Calculated properties

Task: estimate the DFT-r2SCAN result for tetragonal Nb1 Ti1 Zn6 (P4/mmm) (remark: metallic, and in good metals electrons carry most of the heat).
Answer: electronic thermal conductivity by Wiedemann Franz at 300 K 31 W/(m K), bulk over shear modulus 1.89, longitudinal sound speed 5.22 km/s, transverse sound speed 2.91 km/s, mean sound speed 3.24 km/s, Debye temperature 393 K and minimum lattice thermal conductivity 1.0 W/(m K)

Task: estimate the DFT-r2SCAN result for rhombohedral Ba1 In1 Pt1 Zn1 (R3m) (remark: metallic, and in good metals electrons carry most of the heat).
Answer: electronic thermal conductivity by Wiedemann Franz at 300 K 30 W/(m K), bulk over shear modulus 3.07, longitudinal sound speed 3.17 km/s, transverse sound speed 1.51 km/s, mean sound speed 1.70 km/s, Debye temperature 170 K and minimum lattice thermal conductivity 0.39 W/(m K)